Calculated properties

## LiZr₂O₂N [P3̄m1]
DFT (r2SCAN) results
G: 72 GPa
E-modulus: 185 GPa

## Si₄TeSe₇ [P2]
DFT (r2SCAN) results
G: 16 GPa
E-modulus: 40 GPa

## Ta₄Bi [P4/nmm]
DFT (r2SCAN) results
G: 26 GPa
E-modulus: 71 GPa

## SrIn₂As₂ [P6₃/mmc]
r2SCAN+rVV10 results
G: 33 GPa
E-modulus: 82 GPa

## Na3Ni2O6 [C2/m]
DFT (r2SCAN) results
G: 55 GPa
E-modulus: 141 GPa

## Na₅TlCo₂Hf₂V₆O₂₄ [C2/c]
r2SCAN+U results
G: 39 GPa
E-modulus: 101 GPa

## Hg2In3AlSn2P8 [P-4]
r2SCAN+rVV10 results
G: 35 GPa
E-modulus: 90 GPa

## Cs4Sc14S21 [C2/m]
r2SCAN+rVV10 results
G: 23 GPa
E-modulus: 59 GPa

## CuCrO₄ [P2₁/m]
r2SCAN+rVV10 results
G: 39 GPa
E-modulus: 98 GPa

## CdPdIn2Te4 [I-42m]
r2SCAN+rVV10 results
G: 14.4 GPa
E-modulus: 39.1 GPa

## NaMgAs [P4/nmm]
DFT (r2SCAN) results
G: 23 GPa
E-modulus: 56 GPa

## Co₃SeS₅ [P2₁]
DFT (r2SCAN) results
G: 61 GPa
E-modulus: 155 GPa

## In₇Ga₅S₁₈ [Cm]
r2SCAN+rVV10 results
G: 18 GPa
E-modulus: 46 GPa

## Ba₈Zr₃Sb₄O₂₄ [Cmmm]
DFT (r2SCAN) results
G: 82 GPa
E-modulus: 204 GPa

## Na2W2O7 [P21/c]
DFT (r2SCAN) results
G: 27 GPa
E-modulus: 68 GPa

## K₃Co₅O₁₀ [C222₁]
r2SCAN+U+rVV10 results
G: 46 GPa
E-modulus: 122 GPa

## Si₂OSe₃ [P4̄n2]
DFT (r2SCAN) results
G: 19 GPa
E-modulus: 42 GPa

## Y5Ge4Se14 [C2/m]
DFT (r2SCAN) results
G: 10 GPa
E-modulus: 26 GPa

## HfTe₄ [P2₁/m]
r2SCAN+rVV10 results
G: 18 GPa
E-modulus: 42 GPa

## TlB2C6 [P6/mmm]
DFT (r2SCAN) results
G: 52 GPa
E-modulus: 133 GPa

## MgVP₄O₁₂ [C2/c]
r2SCAN+U results
G: 45 GPa
E-modulus: 111 GPa

## Na₄Li₂(O₂)(SO₄)₂ [I4/mmm]
DFT (r2SCAN) results
G: 25 GPa
E-modulus: 65 GPa

## Ba₅Sb₄Te₃ [P3̄m1]
r2SCAN+rVV10 results
G: 14 GPa
E-modulus: 36 GPa

## florenskyite (TiFeP)
DFT (r2SCAN) results
G: 111 GPa
E-modulus: 273 GPa

## Mg₄Ta₆GeC₈ [P2/m]
DFT (r2SCAN) results
G: 89 GPa
E-modulus: 225 GPa

## NiCr₂O₄ [Imma]
r2SCAN+U results
G: 63 GPa
E-modulus: 171 GPa

## Rh₂Ir₂Si₃As [Pc]
DFT (r2SCAN) results
G: 98 GPa
E-modulus: 253 GPa

## AuWSbO₆ [C222₁]
r2SCAN+U results
G: 39 GPa
E-modulus: 107 GPa

## Ta₁₁TcGe₂₄ [Pmmm]
DFT (r2SCAN) results
G: 135 GPa
E-modulus: 318 GPa

## LiAcMo6Se6S2 [P-1]
r2SCAN+rVV10 results
G: 44 GPa
E-modulus: 112 GPa

## Bi7CuNi3AsO24 [Cmme]
r2SCAN+U results
G: 70 GPa
E-modulus: 183 GPa

## TaMnGa₂Al₄ [P4/mmm]
DFT (r2SCAN) results
G: 87 GPa
E-modulus: 211 GPa